DFT results

| compound | space group | theory | result | lab value |
|---|---|---|---|---|
| tetragonal YCu4P3 | P4/nmm | r2SCAN | atomic volume 14.6 Å³/atom | - |
| monoclinic MgFeVMo3O14 | P21 | Boltzmann equation in r²SCAN+U | κC/(κP + κC) at room temperature (r2SCAN+U phonon BTE) 52.94 %; mean fractional linewidth ⟨Γ/ω⟩ at room temperature from the r2SCAN+U phonon Boltzmann equation 5.25 % | - |
| trigonal Si2Te3 | P-31m | r²SCAN+rVV10 | ΔEf 0.00 eV atom⁻¹ | Si2Te3 (P-31c): formation enthalpy -18.6 kcal/mol (298 K) |
| hexagonal ZnTi3N2 | P63/mmc | PBEsol | phonon-limited resistivity along the most conductive direction at room temperature 39.83 μΩ·cm; electrical resistivity anisotropy ratio (max/min) 1.11; ρph(77 K) from Ziman's resistivity formula 4.35 μΩ·cm; temperature coefficient of the phonon-limited resistivity at room temperature 0.425 % per K; electron mean free time in the Drude model at room temperature 18.0 fs; PBEsol plasma energy 2.57 eV | - |